When an In atom (with a share of the trapped electrons; neighbours O at 2.14, 2.23 and 2.25 Å; nearest metal Zn at 2.67 Å; 2.87 Å from the defect) at an O vacancy holding one H (charge -1; as H on metal; the missing O was bonded to 1 In, 1 Ga and 1 Zn; nearest metals Zn at 1.8 Å, In at 2.4 Å, Ga at 2.8 Å, In at 2.9 Å and Zn at 3.0 Å) in low-density a-InGaZnO4 (ρ = 5.53 g/cm³) is calculated with LAK on r2SCAN geometries (remark: such values missed their lab check, which had only other elements; a learned potential made the glass; metals trap two of the electrons, and in HSE06 such forms are almost never as stable as charge +1; includes a lasting rearrangement of the glass), the C_Q(¹¹⁵In) is -340 MHz and the asymmetry η_Q of the quadrupole coupling tensor is 0.75.